Task: estimate the LDA result for BiLaNa2TeS3 (Pm, no. 6).
Answer: energy relative to the composition-weighted average of Na2LaBiTe4 and Na2LaBiS4 in their P2/m forms 6.619 meV atom⁻¹

Q: What does OFR2 give for BiLaNa2Te2S2 (P2/m, no. 10) (remark: doubtful: the cell and its end members may not have kept one structure)?
A: The energy relative to the composition-weighted average of Na2LaBiTe4 and Na2LaBiS4 in their P2/m forms is 30.66 meV atom⁻¹.